{"compound": "trigonal ordered MoS₀.₅Se₁.₅", "space_group": "P3m1", "method": "r2SCAN", "calculated largest gap near EF [eV]": 0.788, "calculated energy of the lowest unoccupied state relative to the highest occupied state [eV]": 0.788}
{"compound": "(0 0 1)-oriented monoclinic CdIn₂ surface", "space_group": "C2/m", "system": "15.2 Å thick film", "method": "PET-OMAD-S (machine-learned potential)", "remark": "doubtful", "E_surf [J/m^2]": 0.36}